## GaAlAs2 (Cm), Cm order
GFN1-xTB (tight binding) results
ΔE relative to the P1 configuration: 6.844 meV atom⁻¹

## ScInSiGeO7 (C2, no. 5), C2 order with 100% unlike pairs
r2SCAN0 results
remark: doubtful: it includes the strain energy of another functional's geometry
ΔE relative to the P1 configuration: 0.760 meV atom⁻¹

## InGaSb2 (Cm, no. 8), Cm order
PBE+D3 results
remark: doubtful: it includes the strain energy of another functional's geometry
ΔE relative to the P1 configuration: 6.103 meV atom⁻¹